DFT results

Calculations on B2 iron monosilicide with DFT-PBEsol yield a mean atomic volume of 10.2 Å^3/atom.

With HSE06+BSE, we obtain for aluminum niobate (P2/c) a lowest direct exciton binding energy of 0.709 eV, an energy of the first bright exciton of 4.288 eV and a refractive index at 589 nm including excitonic effects of 2.295.

Calculations on LuScO4 (lutetium scandium oxide) (Cm) with DFT-r2SCAN yield a mean atomic volume of 11.4 Å^3/atom.

Calculations on MnMg3Se2Te2 (R3m) with PBEsol+U+SOC (remark: not the ground state) yield a largest on-site spin moment of 4.558 Bohr magnetons and a largest absolute orbital contribution to an atom's magnetic moment of 0.010 Bohr magnetons.